DFT results

Within r²SCAN, Ca1 O4 W1 (Cmc2$_1$, no. 36) is found to have an enthalpy of formation of -2.77 eV per atom. As measured, Ca1 O4 W1 (I41/a) has a formation enthalpy of -392.5 kcal/mol (298 K).
Co2 Ga3 Mn1 (P4/mmm, no. 123) was studied in r²SCAN, where its enthalpy of formation equals -0.17 eV per atom.
Within r²SCAN, Ge1 Li1 Tb1 (P$\bar{6}$2m, no. 189) is found to have an enthalpy of formation of -0.82 eV per atom.
C$_{13}$H$_{18}$BrNO$_2$S (P$\bar{1}$, no. 2) was studied in r2SCAN+rVV10, where its enthalpy of formation equals -0.19 eV per atom.
O3 Rb2 Th1 (C2/m, no. 12) was studied in r²SCAN, where its enthalpy of formation equals -2.75 eV per atom.
Within r²SCAN, Li7 O6 Rh1 (R3, no. 146) is found to have an enthalpy of formation of -1.73 eV per atom.
YNi2In5 (Immm) was studied in r²SCAN, where its enthalpy of formation equals -0.28 eV per atom.
Within r²SCAN, Mn4Fe2Sb3 (P-4m2) is found to have an enthalpy of formation of -0.10 eV per atom.
Ta3Nb2Au (P4/mmm) was studied in r²SCAN, where its enthalpy of formation equals -0.03 eV per atom.
Within r²SCAN, C3 Lu1 Na3 O9 (Ama2, no. 40) is found to have an enthalpy of formation of -2.13 eV per atom.
ordered Mg$_{0.5}$Zn$_{2.5}$Pd (Pbam, no. 55) was studied in r²SCAN, where its enthalpy of formation equals -0.37 eV per atom.
YScIr2Ge4 (Immm) was studied in r²SCAN, where its enthalpy of formation equals -0.83 eV per atom.
Within r2SCAN+rVV10, Cl6 Ge2 Na1 Tl1 (C2/c, no. 15) is found to have an enthalpy of formation of -1.23 eV per atom.
Within r²SCAN, Ac1 Al2 Am1 O6 (P4$_2$/ncm, no. 138) is found to have an enthalpy of formation of -3.43 eV per atom.
Br2 Cr1 F1 Tl1 (P4/mmm, no. 123) was studied in r2SCAN+U+rVV10, where its enthalpy of formation equals -1.48 eV per atom.
Ag4Te3Se2 (C2/m) was studied in r2SCAN+rVV10, where its enthalpy of formation equals 0.05 eV per atom.
Within r²SCAN, Ir4 Sc1 Sn3 Sr2 (P$\bar{4}$m2, no. 115) is found to have an enthalpy of formation of -0.63 eV per atom.
C1 Y2 (Cmcm, no. 63) was studied in r²SCAN, where its enthalpy of formation equals -0.33 eV per atom.
Br6 Fe1 Np1 (P$\bar{3}$1m, no. 162) was studied in r2SCAN+U+rVV10, where its enthalpy of formation equals -1.32 eV per atom.
Ca1 Ge1 Pd2 (Pnma, no. 62) was studied in r²SCAN, where its enthalpy of formation equals -0.79 eV per atom.
Cu2 O6 Te1 Zn1 (C2/c, no. 15) was studied in r²SCAN, where its enthalpy of formation equals -1.03 eV per atom.
Ir4 Sr3 Zn2 (C2/m, no. 12) was studied in r²SCAN, where its enthalpy of formation equals -0.32 eV per atom.
C$_8$H$_{16}$Br$_2$S$_2$Se (C2/c, no. 15) was studied in r2SCAN+rVV10, where its enthalpy of formation equals -0.16 eV per atom.
Al3 C3 Cr2 Ta4 (C2/c, no. 15) was studied in r²SCAN, where its enthalpy of formation equals -0.41 eV per atom.